Simulation summary

Formula	Symmetry	Case	Method	Result
Ga3B2P5	Imm2	on the lattice of Ga3B2As5	DFT (r2SCAN)	mean nearest-neighbour (NN) spacing 2.194 Å; average distance from the P site to the atoms in its nearest-neighbour shell 2.236 Å
trigonal Ag2LaAs2	P-3m1	on the lattice of Mg2LaAs2	DFT (r2SCAN)	mean nearest-neighbour (NN) spacing 2.765 Å; average of the 4 shortest interatomic distances from the Ag site 2.704 Å
cubic ZnAu2Sn	Fm-3m	on the lattice of MgAu2Sn	DFT (r2SCAN)	mean nearest-neighbour (NN) spacing 2.931 Å; average of the 8 shortest interatomic distances from the Zn site 2.931 Å
tetragonal Zr2Co	I4/mmm	on the lattice of Ti2Co	DFT (r2SCAN)	mean nearest-neighbour (NN) spacing 2.578 Å; average of the 14 shortest interatomic distances from the Zr site 2.853 Å
tetragonal LaHf2Al4	I4/mmm	on the lattice of LaNb2Al4	DFT (r2SCAN)	mean nearest-neighbour (NN) spacing 2.760 Å; average of the 10 shortest interatomic distances from the Hf site 2.869 Å
triclinic ordered NaCd0.5Zn1.5Al0.5Ga0.5S4	P1	on the lattice of Ag2CdZn3AlGaS8	DFT-PBEsol	mean nearest-neighbour (NN) spacing 2.309 Å; average of the 4 shortest interatomic distances from the Na site 2.603 Å
rhombohedral ordered Sc0.4Ga0.2Al0.4N	R3m	on the lattice of Sc2InAl2N5	DFT (r2SCAN)	mean nearest-neighbour (NN) spacing 2.165 Å; average of the 6 shortest interatomic distances from the Ga site 2.174 Å
rhombohedral Sr4MgSe5	R-3m	on the lattice of Ca4MgSe5	DFT (r2SCAN)	mean nearest-neighbour (NN) spacing 2.902 Å; average of the 6 shortest interatomic distances from the Sr site 2.971 Å